ScZnInO4 [R3m] (+1.5% shear strain between [0001] and [11-20]) was studied in PBEsol, where its energy relative to the unstrained cell equals 0.461 meV/atom and its shear stress equals 0.777 GPa. Ta2NbN3 [Imm2] (under biaxial strain of -1.2% in the (001) plane) was studied in MACE-MPA-0 (machine-learned potential), where its energy relative to the unstrained cell equals 4.568 meV/atom and its mean in-plane stress, positive in tension equals -5.579 GPa. Au2SrSnO4 [P-3m1] (under biaxial strain of +2.4% in the (10-10) plane) was studied in SevenNet-l3i5 (machine-learned potential), where its energy relative to the unstrained cell equals 7.983 meV/atom and its mean in-plane stress, positive in tension equals 2.939 GPa. InGa2Al2As5 [I-4m2] (+3% biaxial strain in (001), no Poisson relaxation) was studied in SevenNet-l3i5 (machine-learned potential), where its energy relative to the unstrained cell equals 17.69 meV/atom and its mean in-plane stress, positive in tension equals 3.547 GPa. Pb3Zr2TiO9 [Cm] (uniaxial strain ∥ [001]: +1.5%) was studied in CHGNet 0.3.0+D3(BJ) (machine-learned potential), where its energy relative to the unstrained cell equals 0.978 meV/atom and its uniaxial stress, positive in tension equals 1.580 GPa. ordered ZnSe0.4Te0.6 [R3m] (under biaxial strain of -2% in the (10-10) plane) was studied in SevenNet-0+D3(BJ) (machine-learned potential), where its energy relative to the unstrained cell equals 4.756 meV/atom and its mean in-plane stress, positive in tension equals -1.487 GPa. W2Rh2C [R-3m] (-2.25% biaxial strain in (0001), no Poisson relaxation) was studied in PET-OMAD-S (machine-learned potential), where its energy relative to the unstrained cell equals 28.26 meV/atom and its mean in-plane stress, positive in tension equals -16.53 GPa. Within PBE, an atomically thin sheet of gallium(II) sulfide (GaS) (biaxially strained in plane by +4.8%) is found to have an energy relative to the unstrained cell of 35.75 meV/atom and a mean in-plane stress, positive in tension of 3.891 N/m. Within SevenNet-l3i5 (machine-learned potential), cubic Laves phase NbCr2 (under biaxial strain of +2% in the (001) plane) is found to have an energy relative to the unstrained cell of 7.683 meV/atom and a mean in-plane stress, positive in tension of 4.317 GPa. Within PET-OMAD-S (machine-learned potential), PdPtGe [Pm] (+1.6% biaxial strain in (010), no Poisson relaxation) is found to have an energy relative to the unstrained cell of 8.848 meV/atom and a mean in-plane stress, positive in tension of 5.793 GPa. zirconium trisulfide (ZrS3) [P2_1/m] (under biaxial strain of +1% in the (001) plane) was studied in GFN1-xTB (tight binding) (remark: doubtful: it relaxed to a cell whose proportions differ from the given one's by over 8%), where its energy relative to the unstrained cell equals 1.304 meV/atom and its mean in-plane stress, positive in tension equals 1.082 GPa. PbSiS3 [R3c] (-1% uniaxial strain along [0001]) was studied in WC, where its energy relative to the unstrained cell equals 0.130 meV/atom and its uniaxial stress, positive in tension equals -0.109 GPa. tungsten difluoride dioxide (WO2F2) [Pmc2_1] (under biaxial strain of +2% in the (100) plane) was studied in rev-vdW-DF2, where its energy relative to the unstrained cell equals 6.687 meV/atom and its mean in-plane stress, positive in tension equals 2.850 GPa. Within PBE, wurtzite indium antimonide (under biaxial strain of +3% in the (11-20) plane) is found to have an energy relative to the unstrained cell of 13.96 meV/atom and a mean in-plane stress, positive in tension of 2.061 GPa. Within GFN1-xTB (tight binding), ordered Sn0.3Ge0.6Si0.1 [R3m] (under biaxial strain of +1% in the (0001) plane) is found to have an energy relative to the unstrained cell of 1.864 meV/atom and a mean in-plane stress, positive in tension of 1.110 GPa. Within SevenNet-0 (machine-learned potential), Nb3VO8 [Cmmm] (uniaxial strain ∥ [010]: -2%) (remark: not the ground state) is found to have an energy relative to the unstrained cell of 3.278 meV/atom and a uniaxial stress, positive in tension of -4.409 GPa.